DFT results

compound; symmetry; functional; result
(100)-oriented Dy3Se4 surface; I-43d, no. 220; r2SCAN+rVV10; specific surface energy 0.77 J m⁻²
kesterite-type Cu2ZnSiTe4; -; r2SCAN meta-GGA; E_form -0.23 eV per atom
Y4MgGa12; Im-3m, no. 229; r2SCAN meta-GGA; lowest E_f (antisite pair) 0.76 eV
Zr5Se8; Cm, no. 8; r2SCAN meta-GGA; "G 20 GPa; Young's modulus of elasticity 52 GPa"